Calculated properties

AuAg2Sn (P3m1) by DFT-PBEsol => Drude plasma energy (mean over directions) 8.232 eV, Drude plasma energy (in the basal plane) 8.587 eV, Drude plasma energy (along c) 7.471 eV, resistivity times mean free path, ρλ (mean over directions) 9.354 10⁻¹⁶ Ω m², resistivity times mean free path, ρλ (in the basal plane) 8.455 10⁻¹⁶ Ω m², resistivity times mean free path, ρλ (along c) 11.88 10⁻¹⁶ Ω m²
PbFCl-type PbFI by PET-OMAD-S (machine-learned potential) => bulk modulus 15 GPa
ordered In0.75Al0.25Sb (P-4m2) by PET-OMAD-S (machine-learned potential) => volume 33 Å³/atom
CsCl-type RuSi (Pm-3m) by DFT-PBEsol => volume 12 Å³/atom